ωB97X-D3(BJ) predicts that the transition state of the gas-phase abstraction TaCl5 + GeH3 → TaCl4 + GeH3Cl (doublet path) has a magnitude of ν_imag of 41 cm⁻¹, a d(Ta–Ge) of the additional bond between the reactants of 2.85 Å, a Ta-Ge Mayer bond order (extra bond between the reactants) of 0.51, a Hirshfeld partial charge summed over the first reactant's atoms of -0.13 e and a net spin population on the first reactant fragment of 0.55. ωB97X-D3(BJ) gives the transition state of the gas-phase reaction MoCp2 + Si(OOH)(OSiH3)3 → MoH(OOSi(OSiH3)3)Cp2 (triplet path; second reactant: a molecular model of a hydroperoxide; surface modeled: silica) a magnitude of ν_imag of 398 cm⁻¹, a Hirshfeld partial charge summed over the first reactant's atoms of 0.64 e and a net spin population on the first reactant fragment of 1.96. ωB97X-D3(BJ) gives the transition state of the gas-phase abstraction Pt(MeCp)(CH3)3 + O → Pt(cyclo[C(CH2)CHCHCHCH])(CH3)3 + OH (triplet path) a magnitude of ν_imag of 1032 cm⁻¹, a Hirshfeld partial charge summed over the first reactant's atoms of 0.13 e and a net spin population on the first reactant fragment of 0.48. ωB97X-D3(BJ) predicts that the transition state of the gas-phase ligand exchange Cu(hfac)(cod) + BH3 → CuH(cod) + BH2OC(CF3)(CHC(CF3)(O)) (singlet path, step 2 of 2; cod: 1,5-cyclooctadiene, hfac: hexafluoroacetylacetonate) has a magnitude of ν_imag of 104 cm⁻¹ and a Hirshfeld partial charge summed over the first reactant's atoms of 0.22 e. ωB97X-D3(BJ) gives the transition state of the gas-phase oxidative addition IrCl3 + SiH2Cl2 → IrH(SiHCl2)Cl3 (triplet path, step 1 of 2) a magnitude of ν_imag of 96 cm⁻¹, a d(Ir–Cl) of the additional bond between the reactants of 2.51 Å, an Ir-Cl Mayer bond order (extra bond between the reactants) of 0.33, a Hirshfeld partial charge summed over the first reactant's atoms of -0.26 e and a net spin population on the first reactant fragment of 1.91. ωB97X-D3(BJ) gives the activated complex in the gas-phase protolytic reaction VCl4 + (CH3)3CNH2 → V((CH3)3CNH)Cl3 + HCl (doublet path) a magnitude of ν_imag of 910 cm⁻¹, a Hirshfeld partial charge summed over the first reactant's atoms of -0.23 e and a net spin population on the first reactant fragment of 1.02. ωB97X-D3(BJ) gives the transition state for conversion of SiH(CH3)3 and CH3CH2OH into SiH(CH3)2(OCH2CH3) and CH4 by homogeneous vapor-phase protonolysis (singlet path) a magnitude of ν_imag of 1029 cm⁻¹ and a Hirshfeld partial charge summed over the first reactant's atoms of -0.14 e. ωB97X-D3(BJ) predicts that the transition state of the gas-phase abstraction V(N(CH3)2)4 + H → V(CH3NCH2)(N(CH3)2)3 + H2 (triplet path) has a magnitude of ν_imag of 1072 cm⁻¹, a Hirshfeld partial charge summed over the first reactant's atoms of 0.06 e and a net spin population on the first reactant fragment of 1.47. ωB97X-D3(BJ) predicts that the transition state of the gas-phase oxidative addition Mo(CH2CHCHCH2)2 + SiH2Cl2 → Mo(CH2CHCHCH2)2(SiH2Cl)Cl (singlet path, step 2 of 2) has a magnitude of ν_imag of 126 cm⁻¹, a d(Mo–Cl) of the additional bond between the reactants of 3.12 Å, a Mo-Cl Mayer bond order (extra bond between the reactants) of 0.26 and a Hirshfeld partial charge summed over the first reactant's atoms of 0.35 e. ωB97X-D3(BJ) gives the transition state for conversion of TiCl3F and HCl into TiCl4 and HF by homogeneous vapor-phase protonolysis (singlet path) a magnitude of ν_imag of 531 cm⁻¹ and a Hirshfeld partial charge summed over the first reactant's atoms of -0.02 e. ωB97X-D3(BJ) predicts that the transition state of the gas-phase reaction HfCpCl3 + Si(OH)(OSiH3)3 → Hf(OH)Cl3 + Si(OSiH3)3(cyclo[CHCHCHCHCH]) (singlet path; second reactant: a molecular model of a lone silanol; surface modeled: silica) (remark: another of the model's groups binds in the highest saddle, which may lie too low) has a magnitude of ν_imag of 129 cm⁻¹, a d(Hf–O) of the additional bond between the reactants of 2.28 Å, a Hf-O Mayer bond order (extra bond between the reactants) of 0.33, a d(C–Si) of the additional bond between the reactants of 2.66 Å, a C-Si Mayer bond order (extra bond between the reactants) of 0.21 and a Hirshfeld partial charge summed over the first reactant's atoms of -0.10 e. ωB97X-D3(BJ) gives the transition state of the gas-phase protolysis TiCpCl3 + N2H4 → Ti(NH2NH)CpCl2 + HCl (singlet path, step 1 of 2) a magnitude of ν_imag of 70 cm⁻¹, a d(Cl–H) of the additional bond between the reactants of 2.17 Å, a Cl-H Mayer bond order (extra bond between the reactants) of 0.16 and a Hirshfeld partial charge summed over the first reactant's atoms of -0.38 e.